## β-Si₃N₄ (0001) facet functionalized with NH₂ at 6.0/nm² and NH at 6.0/nm², C atom (in C5HF6O2, which has no bond to the surface; bonded to 3 F and C; one of 2 alike) of reacted hexafluoroacetylacetone (enol) (split into C5HF6O2 (with no bond to the surface) and H (on N)), adsorbate coverage of 0.67 per nm²
PBEsol ΔSCF on r2SCAN+rVV10 geometries results
remark: not checked against measurements; other products may be lower
C 1s core-level shift with respect to the C atom of gaseous hexafluoroacetylacetone that is bonded to 3 F and C and lies 1.32, 1.34, 1.35 and 1.54 Å from its heavy neighbours: -2.78 eV

## pristine ruthenium (0001) substrate, C atom (bonded to 2 H, N and C; C-N 1.47 Å, C-C 1.52 Å; one of 3 alike) of intact adsorbed Hf(NEtMe)4, adsorbate coverage of 0.63 per nm²
PBEsol ΔSCF on r2SCAN+rVV10 geometries results
remark: not checked against measurements
core-level C 1s binding-energy shift (relative to C bonded to 2 H, N and C in gaseous Hf(NEtMe)4, after adding the adsorbate-free surface's work function): -0.33 eV

## Mo(110) slab with a p(2×1) array of O adatoms in threefold-coordinated hollows (½ monolayer), C atom (bonded to 3 H and Al; one of 2 alike) of intact adsorbed AlMe2(OiPr), adsorbate coverage of 0.89 per nm²
r2SCAN ΔSCF on r2SCAN+rVV10 geometries results
remark: not checked against measurements; at best metastable, as a reacted form is lower; the hole is probably overscreened in this small cell
ΔBE (C 1s, adsorbate-free surface WF added) vs. C bonded to 3 H and Al in the gas-phase DMAI monomer, AlMe2(OiPr): -1.09 eV
final-state (screening) part of the C 1s shift (relative to C bonded to 3 H and Al in gaseous AlMe2(OiPr), after adding the adsorbate-free surface's work function): -1.47 eV

## TiN(111), with a full layer of O in the places of the next N, and H on one O in three, C atom (in CH3O3S, which has no bond to the surface; bonded to 3 H and S) of reacted MeSO3H (split into CH3O3S (with no bond to the surface) and H (on O)), coverage 1.08 per nm²
PBEsol ΔSCF on r2SCAN+rVV10 geometries results
remark: not checked against measurements; an idealized termination; other products may be lower; the hole is probably overscreened in this small cell; a charge-transfer final state, so the main line may lie higher
core-level C 1s binding-energy shift (relative to C bonded to 3 H and S in gaseous MeSO3H, after adding the adsorbate-free surface's work function): -2.12 eV

## SiO₂/4H-SiC structure (polar faces) after nitridation, C atom (bonded to 1 C at 1.65 Å and 3 Si at 1.92 to 1.93 Å; bonded to the added C; 6.3 Å into the 4H-SiC from the interface at the Si face (0001) of 4H-SiC) at C on Si's site (charge 0; 5.8 Å into the 4H-SiC from the interface at the Si face (0001) of 4H-SiC) in a stack
PBEsol ΔSCF on HSE06 geometries results
remark: atoms' shifts narrowly missed their lab check; one small model of the interface
C 1s binding energy shift with respect to the same atom without the defect: 0.64 eV
C 1s core-level shift in the initial-state approximation, with respect to the same atom in the absence of the defect: 0.74 eV
contribution of final-state screening to the carbon 1s XPS shift compared with the same atom without the defect: -0.10 eV

## (101)-oriented α-cristobalite SiO₂ with surface concentrations of 2.4 × 10¹⁴ OSi(CH3)3/cm² and 2.4 × 10¹⁴ OH/cm², C atom (in C7H6O; bonded to H and 2 C; one of 5 alike) of reacted benzaldehyde (turned into C8H9O (with CH3 from the slab, on Si)), adsorbate coverage of 0.61 per nm²
r2SCAN ΔSCF on r2SCAN+rVV10 geometries results
remark: not checked against measurements; one of several forms of this termination; other products may be lower
core-level C 1s binding-energy shift (relative to C bonded to H and 2 C in gaseous benzaldehyde, 1.39 and 1.39 Å from its heavy neighbours): -1.65 eV
initial-state part of the C 1s shift (relative to C bonded to H and 2 C in gaseous benzaldehyde, 1.39 and 1.39 Å from its heavy neighbours): -0.87 eV
final-state (screening) part of the C 1s shift (relative to C bonded to H and 2 C in gaseous benzaldehyde, 1.39 and 1.39 Å from its heavy neighbours): -0.78 eV

## clean RuAl(110) surface, C atom (in C2H5; bonded to 3 H and C, and to Ru of the surface) of reacted ZnEt2 (split into C2H5Zn (on Ru) and C2H5 (on Ru)), adsorbate coverage of 1.00 per nm²
r2SCAN ΔSCF on r2SCAN+rVV10 geometries results
remark: not checked against measurements; other products may be lower
C 1s core-electron binding energy shift (ΔCEBE) from C bonded to 3 H and C in an isolated ZnEt2 molecule, with the adsorbate-free slab's work function added: -0.50 eV
initial-state part of the C 1s shift (relative to C bonded to 3 H and C in gaseous ZnEt2, after adding the adsorbate-free surface's work function): 2.37 eV
final-state (screening) part of the C 1s shift (relative to C bonded to 3 H and C in gaseous ZnEt2, after adding the adsorbate-free surface's work function): -2.87 eV

## Ir(111)-(2×2) with 0.25 ML of O in fcc sites, C atom (in C4H10AlO; bonded to 3 H and C; C-C 1.52 Å) of reacted AlMe2(OiPr) (split into C4H10AlO (on Ir and O) and CH3 (on O)), adsorbate coverage of 0.98 per nm²
PBEsol ΔSCF on r2SCAN+rVV10 geometries results
remark: not checked against measurements; other products may be lower
core-level C 1s binding-energy shift (relative to C bonded to 3 H and C in gaseous AlMe2(OiPr), after adding the adsorbate-free surface's work function): -0.41 eV

## Si-terminated (0001) surface of 4H-SiC with one hydrogen atom adsorbed on each terminal Si, C atom (in C3H9Si; bonded to 3 H and Si; one of 3 alike) of the adsorbed product of the step Si-H* + SiMe3(NMe2) → Si-SiMe3* + HNMe2, adsorbate coverage of 1.02 per nm²
PBEsol ΔSCF on r2SCAN+rVV10 geometries results
remark: not checked against measurements; the product may have lower forms
C 1s core-level shift relative to C bonded to 3 H and one Si in gas-phase SiMe3(NMe2): -0.90 eV

## pristine aluminum (111) substrate, C atom (in C5MoO5; bonded to O and Mo; one of 5 alike) of the adsorbed product of the step Mo(CO)6 → Mo(CO)5* + CO*, adsorbate coverage of 0.91 per nm²
r2SCAN ΔSCF on r2SCAN+rVV10 geometries results
remark: not checked against measurements; the product may have lower forms
C 1s core-level shift (work function of the adsorbate-free surface added) with respect to C bound to O and Mo in gaseous molybdenum hexacarbonyl: -3.07 eV
initial-state part of the C 1s shift (relative to C bonded to O and Mo in gaseous hexacarbonylmolybdenum, after adding the adsorbate-free surface's work function): -0.33 eV
final-state (screening) part of the C 1s shift (relative to C bonded to O and Mo in gaseous hexacarbonylmolybdenum, after adding the adsorbate-free surface's work function): -2.74 eV

## clean CoSi₂(111) with the surface stacking sequence Si/Co/Si, C atom (bonded to O and Co) of intact adsorbed CoCp(CO)2, adsorbate coverage of 0.91 per nm²
RPBE ΔSCF on r2SCAN+rVV10 geometries results
remark: not checked against measurements; partly dissociated, with a bond stretched by over 18%
XPS chemical shift of C 1s from C bonded to O and Co in gas-phase cyclopentadienylcobalt dicarbonyl, with the work function of the surface before adsorption added: -1.13 eV

## a-InGaZnO₄ (6.9 OH/nm²), C atom (bonded to 3 H and C; one of 3 alike) of intact adsorbed AlEt3, adsorbate coverage of 0.86 per nm²
r2SCAN ΔSCF on r2SCAN+rVV10 geometries results
remark: not checked against measurements; one small patch, and a learned potential made the glass; the surface is metastable, as it has a lower form; at best metastable, as a reacted form is lower
C 1s chemical shift ΔEb against C with 3 H and one C as neighbours in a free triethylaluminium (TEAl) molecule: -1.28 eV
initial-state part of the C 1s shift (relative to C bonded to 3 H and C in gaseous AlEt3): -0.20 eV
final-state (screening) part of the C 1s shift (relative to C bonded to 3 H and C in gaseous AlEt3): -1.08 eV

## hafnium zirconate (HfZrO₄) (space group Pc), substitutional C on the O site paired with substitutional F on the O site, polar orthorhombic phase, Hf and Zr in alternate (001) planes, charge -3, on the O site with 2 Hf at 2.12 to 2.24 Å and 2 Zr at 2.15 to 2.26 Å and the O site with 2 Hf at 2.04 to 2.13 Å and 1 Zr at 2.17 Å, atom: C with 2 Hf at 2.10 to 2.11 Å, 2 Zr at 2.11 to 2.13 Å and 3 O at 2.66 to 2.72 Å, part of the defect
PBEsol ΔSCF on r2SCAN geometries results
remark: such values missed their lab check
C 1s core-level shift with respect to C_O in the -2 charge state: -0.02 eV

## bare, unpassivated NiSi(010) (space group No. 62, Pnma setting, b shortest), C atom (in C8H13Pt; bonded to 3 H and C) of reacted Pt(MeCp)Me3 (split into C8H13Pt (on Si) and CH3 (on Si)), adsorbate coverage of 0.89 per nm²
RPBE ΔSCF on r2SCAN+rVV10 geometries results
remark: not checked against measurements; the thin slab distorts; the surface is metastable, as it has a lower form; other products may be lower; the hole is probably overscreened in this small cell; a charge-transfer final state, so the main line may lie higher
core-level C 1s binding-energy shift (relative to C bonded to 3 H and C in gaseous Pt(MeCp)Me3, after adding the adsorbate-free surface's work function): -0.33 eV

## hydroxylated (001) face of anatase-phase TiO₂ bearing 4.7 terminal OH groups per square nanometer, C atom (in C4H12N2Ti; bonded to 3 H and N; one of 4 alike) of the adsorbed product of the step O-H* + O-Ti(NMe2)3* → (O)2Ti(NMe2)2* + HNMe2 (earlier: Ti(NMe2)4 binds at O-H and loses NMe2 as HNMe2), adsorbate coverage of 0.78 per nm²
HSE06 ΔSCF on r2SCAN+rVV10 geometries results
remark: not checked against measurements; the real surface's full reconstruction is left out; the product may have lower forms
C 1s binding energy shift relative to C bonded to 3 H and N in gas-phase TDMAT: 0.12 eV

## hydroxylated α-Al₂O₃(0001) surface with 15.3 bridging OH groups per nm², C atom (in C2H6Al; bonded to 3 H and Al; one of 2 alike) of the adsorbed product of the step O-H* + AlMe3 → O-AlMe2* + CH4, adsorbate coverage of 0.73 per nm²
HSE06 ΔSCF on r2SCAN+rVV10 geometries results
remark: not checked against measurements; the product may have lower forms
C 1s binding energy shift relative to C bonded to 3 H and Al in gas-phase trimethylaluminum: -2.51 eV

## c-elemental silicon, Te substitutional paired with the C interstitial, charge +2, atom: C with 4 Si at 1.80 to 1.95 Å, part of the defect
HSE06 ΔSCF on r2SCAN geometries results
remark: such values missed their lab check; one k-point can split like atoms by about 0.3 eV
C 1s core-level shift with respect to C_Si in the 0 charge state: -0.48 eV

## bare W(110), C atom (bonded to H and 2 C, and to 2 W of the surface; C-C 1.44 to 1.45 Å, C-surface W 2.56 to 2.57 Å) of intact adsorbed PhSH, coverage 0.88 per nm²
PBEsol ΔSCF on r2SCAN+rVV10 geometries results
remark: not checked against measurements; at best metastable, as a reacted form is lower
core-level C 1s binding-energy shift (relative to C bonded to H and 2 C in gaseous PhSH, 1.39 and 1.39 Å from its heavy neighbours, after adding the adsorbate-free surface's work function): -0.71 eV

## pristine cobalt (0001) substrate, C atom (bonded to H and 2 C, and to Co of the surface; one of 3 alike) of intact adsorbed benzene, adsorbate coverage of 1.19 per nm²
RPBE ΔSCF on r2SCAN+rVV10 geometries results
remark: not checked against measurements
core-level C 1s binding-energy shift (relative to C bonded to H and 2 C in gaseous C6H6, after adding the adsorbate-free surface's work function): -1.19 eV

## clean NiAl(110) surface, C atom (in a molecule with no bond to the surface; bonded to H, 2 C and Ru; one of 8 alike) of intact adsorbed Ru(EtCp)2, adsorbate coverage of 1.08 per nm²
RPBE ΔSCF on r2SCAN+rVV10 geometries results
remark: not checked against measurements; the hole is probably overscreened in this small cell
ΔEB(C 1s) after adding the work function Φ of the adsorbate-free surface, relative to C bound to H, 2 C and Ru in gaseous (EtCp)2Ru (1.43, 1.43 and 2.18 Å from its non-H neighbors): -0.91 eV

## pristine rhodium (111) substrate, C atom (bonded to 3 C and Ru; C-C 1.43 to 1.49 Å, C-Ru 2.21 Å) of intact adsorbed Ru(EtCp)2, adsorbate coverage of 1.01 per nm²
RPBE ΔSCF on r2SCAN+rVV10 geometries results
remark: not checked against measurements; partly dissociated, with a bond stretched by over 18%
core-level C 1s binding-energy shift (relative to C bonded to 3 C and Ru in gaseous Ru(EtCp)2, after adding the adsorbate-free surface's work function): -0.25 eV

## a-HfO₂ (6.7 OH/nm²), C atom (bonded to 3 H and Al; C-Al 1.96 Å) of intact adsorbed AlMe2Cl, adsorbate coverage of 0.84 per nm²
PBEsol ΔSCF on r2SCAN+rVV10 geometries results
remark: not checked against measurements; one small patch, and a learned potential made the glass
C 1s binding energy shift relative to C bonded to 3 H and Al in gas-phase AlMe2Cl: -2.41 eV